DFT results

PBEsol predicts that Ba1 Ca1 Cu1 O3 (C2/m) has a lowest optical phonon frequency at Γ (imaginary shown as negative) of 82.65 cm^-1.
vdW-DF2 gives the (010) surface of MgCd5Te6 (Cm) (20.6 Å film) an IP of 5.63 eV.